DFT results

[r2SCAN with HSE06 band edges] orthorhombic dicalcium stannide: p-type doping limit above the VBM = -0.89 eV, n-type doping limit (E_CBM − EF) = -0.68 eV
[r2SCAN+rVV10 with HSE06 band edges] Na4HgP2 (R-3m, rhombohedral): p-type doping limit above the VBM = 0.55 eV, n-type doping limit (E_CBM − EF) = -0.43 eV
[r2SCAN with HSE06 band edges] RbIn5S8 (C2/m, monoclinic): p-type doping limit above the VBM = 0.74 eV, n-type doping limit (E_CBM − EF) = 0.32 eV
[r2SCAN with HSE06 band edges] SbO(AsO4) (P212121) (remark: only lower bounds): p-type doping limit above the VBM = 1.38 eV, n-type doping limit (E_CBM − EF) = -1.19 eV
[r2SCAN with HSE06 band edges] FeSi4As4 (P1, triclinic): p-type doping limit above the VBM = 0.68 eV, n-type doping limit (E_CBM − EF) = -0.16 eV
[r2SCAN with HSE06 band edges] Al4CO4 (Cmc21): p-type doping limit above the VBM = 1.37 eV, n-type doping limit (E_CBM − EF) = -0.46 eV
[r2SCAN+rVV10 with HSE06 band edges] CsLiHgS2 (Cmme, orthorhombic): p-type doping limit above the VBM = 0.79 eV, n-type doping limit (E_CBM − EF) = 1.27 eV
[r2SCAN with HSE06 band edges] SrCa3Hf4O12 (Pm, monoclinic): p-type doping limit above the VBM = 1.36 eV, n-type doping limit (E_CBM − EF) = 0.45 eV